{"formula": "freestanding (001)-oriented antipolar Pbca Hf₀.₅Zr₀.₅O₂ thin film with a thickness of 8 cation layers", "case": "indexing cell: 10.0 × 5.2 × 5.1 Å, cation order: alternating Hf/Zr planes, adsorbates: none", "xc": "one-shot HSE06 on r²SCAN+rVV10 orbitals and geometries", "remark": "not checked against measurements; the k-mesh can miss a band edge", "E_ea relative to the bulk conduction-band edge (mean of both sides) [eV]": 2.30}
{"formula": "a free-standing (112) film of 8 cation layers cut from tetragonal (P42/nmc) ZrO2", "case": "indexed on a 3.6 × 3.6 × 5.2 Å cell, at +3% biaxial strain, bare", "xc": "HSE06 on r²SCAN+rVV10 geometries", "remark": "not checked against measurements; it may have no barrier to the lower form; only metastable; the k-mesh can miss a band edge", "E_ea relative to the bulk conduction-band edge (mean of both sides) [eV]": 1.25}
{"formula": "self-supporting (101)-cut sheet of tetragonal anatase (I41/amd) TiO₂ made up of 4 layers of cations", "case": "(2×1) cell, 1 NH₃(ads)/39 Å² on each side", "xc": "one-shot HSE06 on r²SCAN+rVV10 orbitals and geometries", "remark": "not checked against measurements; sensitive to the arrangement of H; one-shot gaps come out too wide in this compound; the k-mesh can miss a band edge", "electron affinity referenced to the higher of the slab's two vacuum levels [eV]": 2.24, "electron affinity E_ea of the termination with the lower vacuum energy [eV]": 2.20, "theoretical energy band gap (counting any surface states) [eV]": 4.22}
{"formula": "freestanding HfO₂ membrane with (100) faces and 8 cation layers, derived from the centrosymmetric Pbcn polymorph", "case": "clean slab, indexed to a 4.9 × 5.7 × 5.2 Å bulk cell", "xc": "one-shot HSE06 on r²SCAN+rVV10 orbitals and geometries", "remark": "not checked against measurements; the k-mesh can miss a band edge", "E_ea relative to the bulk conduction-band edge (mean of both sides) [eV]": 2.29}
{"formula": "free-standing (0001) film of 12 cation layers cut from layered hexagonal (P63/mmc) AlN", "case": "clean slab, indexed to a 3.3 × 3.3 × 4.1 Å bulk cell", "xc": "r²SCAN+rVV10", "remark": "not checked against measurements; the k-mesh can miss a band edge", "E_ea relative to the bulk conduction-band edge (mean of both sides) [eV]": 0.97}
{"formula": "a free-standing (001) film of 8 cation layers cut from θ (C2/m) Al2O3", "case": "indexed on a 11.8 × 2.9 × 5.6 Å cell, bare", "xc": "one-shot HSE06 on r²SCAN+rVV10 orbitals and geometries", "remark": "not checked against measurements; the k-mesh can miss a band edge", "E_ea relative to the bulk conduction-band edge (mean of both sides) [eV]": 4.44}